Computed values

Ir1 Sn2 (No. 225), r2SCAN structure | r2SCAN with spin–orbit coupling | ρ₀λ product (constant mean free path approximation) 12.8 ×10⁻¹⁶ Ω m²